non-crystalline Si3N4 functionalized with NH2 at 4.3 groups/nm² and NH at 4.3 groups/nm², C atom (in C11H20O2; bonded to 2 C and O) of reacted 2,2,6,6-tetramethyl-3,5-heptanedione (enol) (inserted into a surface Si-N bond), coverage 0.43 per nm² | HSE06 ΔSCF on r²SCAN+rVV10 geometries (remark: its lab check passed, but had no case like this; one small patch, and a learned potential made the glass; the surface is metastable, as it has a lower form; other products may be lower) | core-level C 1s binding energy (from the vacuum level of the adsorbate-free surface, calibrated to one measured line) 290.25 eV
SiO2/GaN (polar faces), Si atom (bonded to 4 O at 1.57 to 2.04 Å; 4.3 Å from the defect's centre; 2.5 Å into the amorphous SiO2 from the interface at the Ga face (0001) of GaN) at an O vacancy with added H (charge +3; 1.6 Å into the amorphous SiO2 from the interface at the Ga face (0001) of GaN) in a stack | HSE06 ΔSCF (remark: atoms' shifts narrowly missed their lab check; one small model of the interface; atoms move off their sites; the passivant doesn't stay bonded at the defect; the frozen core made Si's shifts 12% too large in test molecules) | core-level Si 2p binding-energy shift (relative to the same atom without the defect) 2.63 eV
low-cristobalite SiO2 (101) facet terminated by single silanols at 4.9/nm², surface O atom (bonded to Si, and to Ga of the adsorbate; 0.3 Å below the adsorbate-free surface's top heavy atom) beside the adsorbed product of the step O-GaEt2* + O3 → O-GaEt(OOOEt)* (earlier: GaEt3 binds at O-H and loses Et as C2H6), coverage 0.61 per nm² | PBEsol ΔSCF on r²SCAN+rVV10 geometries (remark: its lab check passed, but had no case like this; the product may have lower forms) | core-level O 1s binding energy (from the vacuum level of the adsorbate-free surface, calibrated to one measured line) 536.57 eV | core-level O 1s binding-energy shift (relative to the substrate's own line) -1.37 eV
silicon (001) (clean, 2x1 reconstruction), band of the Si-Ge stretch of GeH3 bonded to Si (mixed with the motion of the slab's own bonds; one mode per cell) at the reacting site after the step GeH4(g) → GeH3* + H* (at the two atoms of one dimer (bare Si and bare Si)), 2.4 nm² cell | r²SCAN+rVV10 (remark: not checked against measurements; the product may have lower forms) | infrared intensity (per cell, field normal to the surface) 0.1 km/mol
monoclinic ZrO2 (P21/c), Al on Zr's site next to a vacancy of O, charge +2, spin 1/2, on the O site with 3 Zr at a mean 2.09 Å, about C1 symmetry, nucleus: O with 1 Al at 1.85 Å and 2 Zr at 2.09 to 2.20 Å, 2.38 Å from the atom with the most spin | PBEsol on HSE06 geometries | isotropic ¹⁷O hyperfine coupling a -27.3 MHz | axial ¹⁷O hyperfine coupling b (A∥ = a + 2b) -26.8 MHz | quadrupole coupling eQVzz/h of ¹⁷O -3.14 MHz | net spin on the atom (in its Voronoi cell) 0.173 electrons
monoclinic HfO2 (P21/c), W_Hf–Lu_Hf complex, charge 0, spin 1/2, about C1 symmetry | DD-PBE0 on HSE06 geometries | net spin on all the Hf atoms 0.03 electrons | net spin on all the Lu atoms 0.00 electrons | net spin on all the O atoms 0.21 electrons | net spin on all the W atoms 0.75 electrons
α-Al2O3 (R-3c), Mg on Al's site next to Zr on Al's site, charge +1, spin 1/2, about C1 symmetry, nucleus: Zr with 6 O at 1.98 to 2.18 Å, part of the defect, 4.33 Å from the atom with the most spin | DD-PBE0 on HSE06 geometries (remark: the isotropic part is numerically unsure by about 3 MHz; the isotropic part lacks core polarization) | isotropic ⁹¹Zr hyperfine coupling a -0.40 MHz
Si-doped BP (F-43m, 6.25% of P sites substituted, 2.7×10²¹ cm⁻³), periodic array of neutral dopants, at the undoped r2SCAN lattice, no spin-orbit coupling | HSE06 on r²SCAN geometries (remark: not checked against measurements) | number of free holes per dopant 1 | calculated band gap of the undoped host 1.962 eV
gaseous H2CN, name: methaniminyl radical | binary-encounter-Bethe (BEB) theory on G0W0 levels//ωB97X-D3(BJ) (remark: not checked against measurements) | electron energy at the peak of the ionization cross section 81 eV
substitutionally doped TiO2 (α-PbO2 prototype, 16 formula units) with Pb occupying 1 of the Ti sites and F occupying 2 of the O sites, lowest arrangement found, stress-free | r²SCAN+rVV10 (remark: this method missed its lab check; the rutile cell can't hold a distortion that may lower it; the α-PbO2-type cell is partly reconstructed; these methods wrongly put other TiO2 phases below rutile; the α-PbO2-type cell's phonons weren't tested) | energy relative to the rutile phase -36.4 meV per formula unit
O vacancy with 2 N in place of 2 O beside it near the interface of orthorhombic HfO2(100) on amorphous SiO2, 0.3 Å into the orthorhombic HfO2 from interface 1 | HISS (remark: one site in one model; includes a wider rearrangement of the stack; the same calculation in HSE06 missed its lab check) | transition level above valence band of orthorhombic HfO2 (+4/+3) 1.00 eV
aqueous conversion of [Ce(CH4N2O)(H2O)7]³⁺ (dodecahedral, doublet, ligand bound by 1 carbonyl O) to [Ce(CH4N2O)(H2O)6]³⁺ (capped trigonal prismatic, doublet, ligand bound by 1 carbonyl O), balanced by liquid water; ligand, in any protonation state: urea | PBE0-D3(BJ)/SMD//B3LYP-D4 with no outer waters (remark: not checked against measurements) | standard Gibbs energy change at 25 °C 4.6 kJ/mol